First-principles data

Task: estimate the r2SCAN+rVV10 result for the cubic platinum diarsenide (100)/cubic zinc gallate (100) interface.
Answer: work of separation 1.90 J/m², shortest distance across 1.80 Å and interface dipole -0.400 eV

Q: What does r2SCAN+rVV10 give for the trigonal nickel ditelluride (0001)/tetragonal Bi₂OS₂(001) interface (remark: this method failed a lab check: work of separation)?
A: The work of separation is 0.354 J/m².

Q: What does r2SCAN+rVV10 give for P4mm PbTiO3(100) on Pm-3m BaSnO3(110)?
A: The work of separation is 2.03 J/m², the shortest distance across is 1.84 Å and the interface dipole is -0.580 eV.

Task: estimate the r2SCAN+rVV10 result for the cubic nickel monoaluminide (110)/monoclinic gallium telluride (201̄) interface (remark: this method failed a lab check: work of separation).
Answer: work of separation 0.339 J/m²